DFT results

Task: estimate the r2SCAN result for CsSrRu3IrAs4 in Pmm2.
Answer: B0 63 GPa

Q: What does r2SCAN give for Pt14CuGe (platinum copper germanide) in P2?
A: The B0 is 250 GPa.

Q: What does r2SCAN give for Ti2InB2 (titanium indium boride) in P-6m2?
A: The B0 is 156 GPa.

Task: estimate the r2SCAN result for KNaTiGeO5 in P4/nmm.
Answer: B0 90 GPa

Task: estimate the r2SCAN result for CaCoPt4AuSn in P4/mmm.
Answer: B0 150 GPa

Q: What does r²SCAN+rVV10 give for ScGeTe3 in P-31m?
A: The B0 is 26 GPa.

Q: What does r2SCAN give for GeWO4 in P21/c?
A: The B0 is 68 GPa.

Q: What does r²SCAN+U give for clinopyroxene CoGeO3?
A: The B0 is 136 GPa.